[PET-OMAD-S (machine-learned potential)] K4Na4SiGe3As8 (space group C2, monoclinic): polycrystalline transverse sound velocity = 1.511 km s⁻¹, ΘD (elastic) = 167.5 K
[SevenNet-l3i5 (machine-learned potential)] Hf4SnGeSi2O16 (space group P-4m2, tetragonal): polycrystalline transverse sound velocity = 3.216 km s⁻¹, ΘD (elastic) = 471.9 K
[MACE-MPA-0 (machine-learned potential)] La3Sc (space group Pm-3m, cubic): polycrystalline transverse sound velocity = 1.857 km s⁻¹, ΘD (elastic) = 189.7 K
[MACE-MPA-0+D3(BJ) (machine-learned potential)] In2AlGa5O12 (space group P1): polycrystalline transverse sound velocity = 3.261 km s⁻¹, ΘD (elastic) = 482.3 K
[PET-MAD-S 1.6 (machine-learned potential)] Pb2Cd3HgSe2Te4 (space group Cm, monoclinic): polycrystalline transverse sound velocity = 1.337 km s⁻¹, ΘD (elastic) = 138.3 K
[DFT (PBEsol)] Zn4Te3Se (space group Amm2): polycrystalline transverse sound velocity = 2.089 km s⁻¹, ΘD (elastic) = 232.9 K
[MACE-MPA-0 (machine-learned potential)] Mg2SiGeO6 (space group R3, rhombohedral): polycrystalline transverse sound velocity = 4.912 km s⁻¹, ΘD (elastic) = 768.5 K
[MACE-MPA-0 (machine-learned potential)] Ag6AlIn5O12 (space group P-31m, trigonal): polycrystalline transverse sound velocity = 2.319 km s⁻¹, ΘD (elastic) = 316.6 K
[DFT (r2SCAN)] Cd3HgSTe2Se (space group Cm, monoclinic): polycrystalline transverse sound velocity = 1.530 km s⁻¹, ΘD (elastic) = 163.1 K
[RPBE] Na2LaLuO4 (space group I-4m2, tetragonal): polycrystalline transverse sound velocity = 2.830 km s⁻¹, ΘD (elastic) = 378.8 K
[PET-OMat-S (machine-learned potential)] ScIn5Y2N8 (space group Pm, monoclinic): polycrystalline transverse sound velocity = 3.548 km s⁻¹, ΘD (elastic) = 495.7 K
[EAM (force field)] MoW2Al (space group Imm2, orthorhombic): polycrystalline transverse sound velocity = 2.710 km s⁻¹, ΘD (elastic) = 356.5 K
[PET-MAD-S 1.6 (machine-learned potential)] YScAl4N6 (space group Cm, monoclinic): polycrystalline transverse sound velocity = 5.197 km s⁻¹, ΘD (elastic) = 792.2 K
[SevenNet-0 (machine-learned potential)] ordered Al1.25In0.75O3 (space group P1, triclinic): polycrystalline transverse sound velocity = 3.921 km s⁻¹, ΘD (elastic) = 607.5 K
[PET-OMat-S (machine-learned potential)] NiPd3SiGe3 (space group Pm): polycrystalline transverse sound velocity = 2.319 km s⁻¹, ΘD (elastic) = 310.9 K
[MACE-MPA-0 (machine-learned potential)] Fe2Sc3InS8 (space group R-3m): polycrystalline transverse sound velocity = 2.553 km s⁻¹, ΘD (elastic) = 310.4 K
[PET-OMat-S (machine-learned potential)] HfGeSi4N8 (space group P1, triclinic): polycrystalline transverse sound velocity = 4.121 km s⁻¹, ΘD (elastic) = 616.9 K
[DFT (PBE)] Zn3CdO4 (space group P-43m): polycrystalline transverse sound velocity = 2.352 km s⁻¹, ΘD (elastic) = 332.9 K
[PET-OMAD-S (machine-learned potential)] Na2CuAgCo4O8 (space group P-1, triclinic): polycrystalline transverse sound velocity = 2.713 km s⁻¹, ΘD (elastic) = 427.2 K
[GFN1-xTB (tight binding)] ordered AlP0.75As0.25 (space group Amm2, orthorhombic): polycrystalline transverse sound velocity = 3.653 km s⁻¹, ΘD (elastic) = 436.4 K
[Stillinger-Weber (force field)] CdHg5S6 (space group P31m, trigonal): polycrystalline transverse sound velocity = 1.924 km s⁻¹, ΘD (elastic) = 219.3 K
[DFT (PBEsol)] Mg6SiSnGe (space group Imm2, orthorhombic): polycrystalline transverse sound velocity = 3.619 km s⁻¹, ΘD (elastic) = 420.2 K
[DFT (PBEsol)] Y4O4TeSe (space group Cmmm, orthorhombic): polycrystalline transverse sound velocity = 2.609 km s⁻¹, ΘD (elastic) = 331.7 K
[MACE-MPA-0 (machine-learned potential)] Fe4Co6MnPdNi4 (space group Fmmm, orthorhombic): polycrystalline transverse sound velocity = 3.038 km s⁻¹, ΘD (elastic) = 444.9 K